Calculated properties

formula; symmetry; case; theory; result
(11-20)-oriented ZnPtSrBa surface; R3m, No. 160; 6.7 Å film; LDA; DOS within ~0.2 eV of EF 0.700 states/eV per atom
CuSbSe; Pmn21; (100) surface, 9.6 Å film; vdW-DF-cx; DOS within ~0.2 eV of EF 0.369 states/eV per atom
RhCo2Ni; P4mm; (110) surface, 7.2 Å film; PBEsol; "DOS within ~0.2 eV of EF 1.380 states/eV per atom; spin polarization ratio near the Fermi energy -49.98 %; highest spin magnetic moment among all atomic sites 1.888 μB"
Hf2InC; R3m; (11-20) surface, 8.2 Å film; HSE06; DOS within ~0.2 eV of EF 0.436 states/eV per atom